Simulation summary

Task: estimate the r2SCAN+rVV10 result for the (001) surface of Zn4SbPI2 (I-42m).
Answer: surface energy 0.37 J m-2

Task: estimate the r2SCAN result for BeNa2Se2 (Ibam).
Answer: electronic part of the relative permittivity at the r²SCAN level 4.23

Task: estimate the r2SCAN+rVV10 result for In4PdRu3 (Im-3m).
Answer: cell volume per atom 16.4 Å³/atom

Q: What does r2SCAN+rVV10 give for PH2F6B (P1)?
A: The formation energy from the elements is -2.24 eV/atom.

Task: estimate the r2SCAN result for IrPTe (P213) (temperature: 300).
Answer: c-axis κ_lat at room temperature from first-principles Boltzmann transport (r²SCAN) 36.31 W/(m·K) and r2SCAN gain in phonon thermal conductivity at room temperature with all elements monoisotopic 7.6 %

Q: What does r2SCAN+rVV10 give for Ga4Au3Cs (P4/mmm)?
A: The theoretical density is 8.84 g/cm^3, the formation energy ΔE_cp relative to the most competing phases is 78 meV per atom, the cohesive energy per atom is 3.26 eV/atom and the total density of states (TDOS) at E_F is 0.32 per eV per atom.

Q: What does AMSET without the carriers' screening of phonons (r2SCAN's bands fitted to HSE06's, with spin-orbit coupling) give for In16O17 (Cm) (temperature: 900, bands: hse06, carriers: electrons, doping: 19)?
A: The n-type carrier mobility at 900 K computed with AMSET is 27 cm²/(V s), the AMSET-calculated n-type mobility at 900 K along the axis with the second-highest mobility is 20 cm²/(V s), the ratio of POP to total scattering rate for electrons in the pristine crystal at T = 900 K is 97 %, the Fröhlich scattering rate for electrons in the pristine material at 900 K is 261.0 per ps, the μ_n from AMSET at 900 K and 10¹⁹ electrons/cm³ is 24 cm²/(V s) and the σ (AMSET, n_e = 10¹⁹ cm⁻³, T = 900 K) is 39 S/cm.

Task: estimate the G₀W₀@r2SCAN result for WMgO4 (C2/m).
Answer: calculated difference between the direct and fundamental G0W0 band gaps without excitonic effects 0.57 eV

Task: estimate the HSE06 result for GaGeSe (R-3m).
Answer: calculated smallest direct gap 1.04 eV and bandgap calculated with spin–orbit coupling (SOC) 0.99 eV

Q: What does r2SCAN+rVV10 give for CsGe7P15 (R3m)?
A: The cell volume per atom is 21.5 Å³/atom.

Task: estimate the PBEsol result for Cs2Te3 (Cmc21).
Answer: theoretical density 5.07 g/cm^3 and formation energy ΔE_cp relative to the most competing phases 14 meV per atom

Q: What does r2SCAN give for Ir2Sc2Sr3O12 (P42/n)?
A: The formation energy from the elements is -2.41 eV/atom.